DFT results

compound; space group; system; method; remark; thermoelectric power (TEP) at 300 K with doping of 1e+18 per cubic centimetre [μV K⁻¹]; thermoelectric power (TEP) at 300 K with doping of 1e+19 per cubic centimetre [μV K⁻¹]; thermoelectric power (TEP) at 300 K with doping of 1e+20 per cubic centimetre [μV K⁻¹]; thermoelectric power (TEP) at 300 K with doping of 1e+21 per cubic centimetre [μV K⁻¹]
Ag2GaAlTe4; I-4; holes; HSE06+SOC; -; 389; 211; 102; 33
Ca2PtSnO6; P21/c; holes; r²SCAN+SOC; -; 584; 386; 200; 75
rhombohedral Ca3MoO6; R-3, No. 148; free carriers (electrons); HSE06+SOC; -; -680; -482; -286; -105
FeSbSe; P21/c; holes; r²SCAN+SOC; The undoped crystal's own electrons and holes change the coefficient by 10 μV/K or more up to 10¹⁹ per cm³ at 600 K and up to 10²⁰ at 900 K, and the second set's often at heavier doping and lower temperature too. Those values, of which some even have their sign reversed, hang on the gap, and on giving electrons and holes the same relaxation time. r2SCAN usually makes a gap too narrow; 664; 467; 283; 137
orthorhombic SnO (tin monoxide); Pmn21, No. 31; hole transport; r²SCAN+SOC; -; 544; 347; 159; 41
ilmenite AgSbO3; R-3; holes; HSE06+SOC; -; 758; 560; 362; 170
hexagonal NaBaPdH3; P63/mmc, No. 194; hole transport; r²SCAN+SOC; -; 576; 379; 191; 55
cubic ordered Ga0.75Al0.25P; P-43m, No. 215; free carriers (electrons); HSE06+SOC; -; -518; -321; -138; -44